DFT results

compound & system & theory & remark & result \\
\hline
amorphous SiO$_{2}$ surface with a coverage of 4.1 OH/nm² & etch step (*O)Si(OH)3 + HCOOH(g) → *OH + Si(OCHO)(OH)3(g) (HCOOH breaking the last Si-O back bond; once the site has reacted with 2 H2O), at the Si that starts bonded to O at 1.61, O at 1.61, O at 1.63 and O at 1.65 Å, whose 1.63 Å bond breaks, 1.45 nm² cell & RPBE//r2SCAN+rVV10 & r2SCAN+rVV10 missed its lab check on barriers; a higher saddle may lie on the way; one patch of a glass that a learned potential made; one site of one small amorphous model; the surface is metastable, as it has a lower form & intrinsic activation barrier (referenced to the adsorbed reactants) 2.33 eV; E(TS) − E(separated reactants) 2.16 eV; backward barrier from the surface-bound products 2.19 eV; overall E$_{a}$ (max. rise from any state to a later one, incl. desorption) 2.33 eV \\
Si$_{3}$N$_{4}$(0001) (β phase) covered by NH$_{2}$ at 6.0 per nm² and NH at 6.0 per nm² & etch step (*N)2(*NH)Si(NH2) + HF(g) + NH3(g) → (*N)(*NH)SiF(NH2) + *NH + NH3(g) (HF breaking the Si-N back bond (to *N), with NH3 as the proton's relay), 1.50 nm² cell & ωB97M-V//r2SCAN+rVV10 with a CCSD(T) cluster correction & r2SCAN+rVV10 missed its lab check on barriers; a better way to the gas may need less & overall activation barrier including product desorption (maximum energy increase from any state to a subsequent one) 1.78 eV \\